| Compound | System | Theory | Remark | Rise of the leaving fragment at t = 122.8 fs [Å] | Rise of the leaving fragment at t = 155.8 fs [Å] | Rise of the leaving fragment at t = 194.89 fs [Å] | Rise of the leaving fragment at t = 249.37 fs [Å] | Rise of the leaving fragment at t = 298.88 fs [Å] | Rise of the leaving fragment at t = 346.42 fs [Å] |
|---|---|---|---|---|---|---|---|---|---|
| hydroxylated monoclinic HfO2(-111), with 2.3 terminal OH, 2.3 bridging OH and 2.3 H2O per nm² | recoil ejection of Hf from the surface, kick along the outward normal to the Hf atom, which has 6 Hf-O bonds to the surface and lies 2.31 Å below the highest atom, 1.31 nm² cell at 0 K, one trajectory after a recoil of 20.85 eV, the departing fragment being the kicked atoms with any ligands that hung on them, less any that have broken away | r²SCAN molecular dynamics | may be off, as the trajectory didn't conserve energy well | 3.51 | 4.00 | 4.51 | 5.00 | 5.50 | 6.00 |